Computed values

beta-Ga2O3, Au(Ga) defect, charge -1, spin 1/2, on the Ga site with 6 O at a mean 2.00 Å, about C1 symmetry, nucleus: O with 3 Ga at 1.85 to 2.08 Å and 1 Au at 2.17 Å, 2.17 Å from the atom with the most spin / HSE06 / principal ¹⁷O hyperfine value (smallest in size) -45.0 MHz / principal ¹⁷O hyperfine value (middle in size) -45.1 MHz / principal ¹⁷O hyperfine value (largest in size) -98.4 MHz / core-polarization part of the isotropic ¹⁷O hyperfine coupling 14.5 MHz
cubic Y2O3 (Ia-3), nearest-neighbor Hf(Y)–v(O) pair, charge 0, spin 1/2, on the Y site with 6 O at a mean 2.28 Å, about C1 symmetry, nucleus: O with 4 Y at 2.23 to 2.29 Å, 4.51 Å from the atom with the most spin / HSE06 / principal ¹⁷O hyperfine value (smallest in size) -6.76 MHz / principal ¹⁷O hyperfine value (middle in size) -6.88 MHz / principal ¹⁷O hyperfine value (largest in size) -11.5 MHz / core-polarization part of the isotropic ¹⁷O hyperfine coupling 0.91 MHz
alpha-quartz SiO2 (P3_221), nearest-neighbor N(O)–Li(i) pair, charge -1, spin 1/2, about C1 symmetry, nucleus: O with 2 Si at 1.60 to 1.74 Å and 1 Li at 1.85 Å, 1.74 Å from the atom with the most spin / HSE06 (remark: this charge is never the stable one) / principal ¹⁷O hyperfine value (smallest in size) -159 MHz / principal ¹⁷O hyperfine value (middle in size) -161 MHz / principal ¹⁷O hyperfine value (largest in size) -201 MHz / core-polarization part of the isotropic ¹⁷O hyperfine coupling 7.99 MHz
hafnon (HfSiO4), nearest-neighbor La(Hf)–Y(Hf) pair, charge 0, spin 1, about C1 symmetry, nucleus: O with 1 Si at 1.62 Å, 1 Hf at 2.15 Å and 1 Y at 2.60 Å, 6.67 Å from the atom with the most spin / HSE06 (remark: the defect's images may have set the spin's place) / principal ¹⁷O hyperfine value (smallest in size) 21.3 MHz / principal ¹⁷O hyperfine value (middle in size) 21.9 MHz / principal ¹⁷O hyperfine value (largest in size) -92.1 MHz / core-polarization part of the isotropic ¹⁷O hyperfine coupling 32.1 MHz
ordered Hf0.5Zr0.5O2 (Pc), nearest-neighbor Sr(Hf)–Ti(Hf) pair, polar orthorhombic phase, Hf and Zr in alternate (001) planes, charge -1, spin 1/2, about C1 symmetry, nucleus: O with 1 O at 2.07 Å, 2 Zr at 2.15 to 2.40 Å and 2 Hf at 2.16 to 2.27 Å, 2.07 Å from the atom with the most spin / HSE06 (remark: this charge is never the stable one) / principal ¹⁷O hyperfine value (smallest in size) -19.1 MHz / principal ¹⁷O hyperfine value (middle in size) -19.5 MHz / principal ¹⁷O hyperfine value (largest in size) -199 MHz / core-polarization part of the isotropic ¹⁷O hyperfine coupling 51.2 MHz
alpha-Al2O3 (R-3c), Sc on Al's site, charge -1, spin 1/2, about C1 symmetry, nucleus: O with 4 Al at 1.85 to 1.98 Å, 3.31 Å from the atom with the most spin / HSE06 / principal ¹⁷O hyperfine value (smallest in size) -15.2 MHz / principal ¹⁷O hyperfine value (middle in size) -15.2 MHz / principal ¹⁷O hyperfine value (largest in size) -18.5 MHz / core-polarization part of the isotropic ¹⁷O hyperfine coupling 0.39 MHz
baddeleyite (ZrO2), vanadium atom occupying a zirconium lattice site, charge +2, spin 1/2, about C1 symmetry, nucleus: O with 1 V at 1.85 Å and 3 Zr at 2.32 to 2.89 Å, 2.42 Å from the atom with the most spin / HSE06 (remark: a lower, rearranged state exists) / principal ¹⁷O hyperfine value (smallest in size) -4.39 MHz / principal ¹⁷O hyperfine value (middle in size) -5.47 MHz / principal ¹⁷O hyperfine value (largest in size) -61.9 MHz / core-polarization part of the isotropic ¹⁷O hyperfine coupling 16.9 MHz
alpha-quartz GeO2 (P3_121), nearest-neighbor Y(Ge)–Y(Ge) pair, charge -1, spin 1/2, about C1 symmetry, nucleus: O with 1 Ge at 1.81 Å, with the most spin / HSE06 (remark: this charge is never the stable one) / principal ¹⁷O hyperfine value (smallest in size) 93.2 MHz / principal ¹⁷O hyperfine value (middle in size) 95.8 MHz / principal ¹⁷O hyperfine value (largest in size) -305 MHz / core-polarization part of the isotropic ¹⁷O hyperfine coupling 114 MHz
baddeleyite-type HfO2, nearest-neighbor N(O)–Ta(Hf) pair, charge -1, spin 1/2, on the O site with 4 Hf at a mean 2.20 Å, about C1 symmetry, nucleus: O with 2 Hf at 2.03 to 2.12 Å and 1 Ta at 2.09 Å, 2.09 Å from the atom with the most spin / HSE06 / principal ¹⁷O hyperfine value (smallest in size) 0.24 MHz / principal ¹⁷O hyperfine value (middle in size) 6.40 MHz / principal ¹⁷O hyperfine value (largest in size) 6.89 MHz / core-polarization part of the isotropic ¹⁷O hyperfine coupling 0.13 MHz
rutile TiO2, nearest-neighbor Ga(Ti)–Ga(Ti) pair, charge -1, spin 1/2, about C2 symmetry, nucleus: O with 2 Ga at 2.04 Å and 1 Ti at 2.16 Å, with the most spin / HSE06 (remark: this charge is never the stable one) / principal ¹⁷O hyperfine value (smallest in size) 78.6 MHz / principal ¹⁷O hyperfine value (middle in size) 79.2 MHz / principal ¹⁷O hyperfine value (largest in size) -319 MHz / core-polarization part of the isotropic ¹⁷O hyperfine coupling 114 MHz
tetragonal SrTiO3 (I4/mcm), Tc on Ti's site, charge +1, spin 1, about C1 symmetry, nucleus: O with 1 Tc at 1.97 Å, 1 Ti at 1.99 Å and 2 Sr at 2.69 to 2.70 Å, 1.97 Å from the atom with the most spin / HSE06 (remark: some of the distortion may be the host's own) / principal ¹⁷O hyperfine value (smallest in size) -5.67 MHz / principal ¹⁷O hyperfine value (middle in size) -6.55 MHz / principal ¹⁷O hyperfine value (largest in size) 7.18 MHz / core-polarization part of the isotropic ¹⁷O hyperfine coupling 6.18 MHz
MgO, Os(Mg) defect, charge -1, spin 1/2, about D4h symmetry, nucleus: O with 5 Mg at 1.90 to 2.07 Å and 1 Os at 2.43 Å, 2.43 Å from the atom with the most spin, mean of 2 alike / HSE06 / principal ¹⁷O hyperfine value (smallest in size) -130 MHz / principal ¹⁷O hyperfine value (middle in size) -130 MHz / principal ¹⁷O hyperfine value (largest in size) -179 MHz / core-polarization part of the isotropic ¹⁷O hyperfine coupling 11.7 MHz
A-La2O3, nearest-neighbor Hf(La)–N(O) pair, charge +1, spin 1/2, on the O site with 6 La at a mean 2.73 Å, about C1 symmetry, nucleus: O with 1 Hf at 2.12 Å and 3 La at 2.47 to 2.58 Å, 2.63 Å from the atom with the most spin / HSE06 (remark: this charge is never the stable one) / principal ¹⁷O hyperfine value (smallest in size) -9.27 MHz / principal ¹⁷O hyperfine value (middle in size) -9.40 MHz / principal ¹⁷O hyperfine value (largest in size) -47.5 MHz / core-polarization part of the isotropic ¹⁷O hyperfine coupling 10.7 MHz
GaN, nearest-neighbor O(N)–v(N) pair, charge +1, spin 1/2, about Cs symmetry, nucleus: O with 4 Ga at 1.97 to 2.10 Å, part of the defect, 2.1 Å from the atom with the most spin / HSE06 / principal ¹⁷O hyperfine value (smallest in size) -99.1 MHz / principal ¹⁷O hyperfine value (middle in size) -99.3 MHz / principal ¹⁷O hyperfine value (largest in size) -125 MHz / core-polarization part of the isotropic ¹⁷O hyperfine coupling 5.42 MHz
Si2N2O (Cmc2_1), nearest-neighbor B(Si)–N(O) pair, charge -1, spin 1/2, about C1 symmetry, nucleus: O with 2 Si at 1.61 to 1.63 Å, 5.01 Å from the atom with the most spin / HSE06 / principal ¹⁷O hyperfine value (smallest in size) -2.54 MHz / principal ¹⁷O hyperfine value (middle in size) -2.60 MHz / principal ¹⁷O hyperfine value (largest in size) -3.78 MHz / core-polarization part of the isotropic ¹⁷O hyperfine coupling 0.21 MHz
cassiterite (SnO2), Au(Sn) defect, charge -1, spin 1, about D2h symmetry, nucleus: O with 3 Sn at 2.04 to 2.08 Å, 4.7 Å from the atom with the most spin, mean of 2 alike / HSE06 (remark: the ground state is unsure) / principal ¹⁷O hyperfine value (smallest in size) -6.53 MHz / principal ¹⁷O hyperfine value (middle in size) -6.58 MHz / principal ¹⁷O hyperfine value (largest in size) -9.85 MHz / core-polarization part of the isotropic ¹⁷O hyperfine coupling 0.68 MHz
4H-SiC (P63mc), Mg on Si's site next to interstitial O, 4H polytype, charge -1, spin 1/2, on the quasi-cubic site of Si, about Cs symmetry, nucleus: O with 1 C at 1.35 Å, 1 Si at 1.63 Å and 1 Mg at 1.94 Å, part of the defect, 1.35 Å from the atom with the most spin / HSE06 / principal ¹⁷O hyperfine value (smallest in size) -7.32 MHz / principal ¹⁷O hyperfine value (middle in size) -8.73 MHz / principal ¹⁷O hyperfine value (largest in size) -58.2 MHz / core-polarization part of the isotropic ¹⁷O hyperfine coupling 11.8 MHz